Calculations on gallium vanadate [Pa-3] with r2SCAN, of the electrons alone, at long wavelengths yield a birefringence of 0.000 and a refractive index n of 1.776. Calculations on LiAl2Ti2NbO10 [Amm2] with r2SCAN, of the electrons alone, at long wavelengths yield a birefringence of 0.108 and a refractive index n of 2.041. With HSE06, of the electrons alone, at long wavelengths, we obtain for LaY7O12 [C2/c] a birefringence of 0.002 and a refractive index n of 1.894. Calculations on CdIn3AsSe4 [P1] with r2SCAN, of the electrons alone, at long wavelengths yield a birefringence of 0.036 and a refractive index n of 2.744.